DFT results

Formula	Symmetry	Theory	Result
MnPtO4	Cmmm, no. 65	r2SCAN+U	magnitude of the Mn spin magnetic moment with spin-orbit coupling 2.77 μ_B; total m_s (with SOC) 3.17 μB per formula unit
Rb3NpV2Se6	C2/m, no. 12	r2SCAN+rVV10	magnitude of the Np spin magnetic moment with spin-orbit coupling 3.07 μ_B; magnitude of the V spin magnetic moment with spin-orbit coupling 2.19 μ_B; total m_s (with SOC) 7.88 μB per formula unit
YbYCl6	C2, no. 5	r2SCAN+rVV10	magnitude of the Yb spin magnetic moment with spin-orbit coupling 0.80 μ_B
Tl3CrSb2Te6	C2/m, no. 12	r2SCAN+rVV10	magnitude of the Cr spin magnetic moment with spin-orbit coupling 3.22 μ_B; total m_s (with SOC) 3.01 μB per formula unit
Cd3MnTe4	Pmm2, no. 25	r2SCAN+rVV10	magnitude of the Mn spin magnetic moment with spin-orbit coupling 4.36 μ_B
MnPt2Cu	P4/mmm, no. 123	DFT-r2SCAN	magnitude of the Mn spin magnetic moment with spin-orbit coupling 3.95 μ_B
TiV2Pt9	P4/mmm, no. 123	DFT-r2SCAN	magnitude of the V spin magnetic moment with spin-orbit coupling 1.73 μ_B; total m_s (with SOC) 3.06 μB per formula unit
Ba2ScSnO6	Fm-3m, no. 225	DFT-r2SCAN	magnitude of the O spin magnetic moment with spin-orbit coupling 0.17 μ_B; total m_s (with SOC) 1.00 μB per formula unit
CaEu2OsO6	P2_1/c, no. 14	DFT-r2SCAN	magnitude of the Eu spin magnetic moment with spin-orbit coupling 6.27 μ_B; magnitude of the Os spin magnetic moment with spin-orbit coupling 1.33 μ_B; total m_s (with SOC) 10.05 μB per formula unit
Rb2U2PuTe6	C2/m, no. 12	r2SCAN+rVV10	magnitude of the U spin magnetic moment with spin-orbit coupling 2.35 μ_B; magnitude of the Pu spin magnetic moment with spin-orbit coupling 4.80 μ_B
Rb2Cu4Cm4S9	C2/m, no. 12	DFT-r2SCAN	magnitude of the Cm spin magnetic moment with spin-orbit coupling 6.45 μ_B
AlVSbO6	P4_2nm, no. 102	r2SCAN+U	magnitude of the V spin magnetic moment with spin-orbit coupling 0.82 μ_B